First-principles data

Q: What does r2SCAN+rVV10 give for a neutral Bi atom on Si's site in H-terminated Si(001)-(2×1) under −1.5% in-plane strain (2.29 nm² cell) (remark: this method missed its lab check)?
A: The segregation energy from the ninth to the second atomic layer, negative if favourable is -0.23 eV, the energy of the atom in the third layer between the dimer rows relative to the ninth layer is -0.13 eV, the energy change on moving the atom from the ninth to the third layer, beneath a dimer row is 0.08 eV, the segregation energy from layer 9 to layer 4 (between dimer rows), negative if favorable is -0.16 eV, the ΔE_seg (L9 → L4, sub-dimer-row site), <0 favourable is 0.20 eV and the E_seg, 9th → 6th layer (negative if favorable) is 0.01 eV.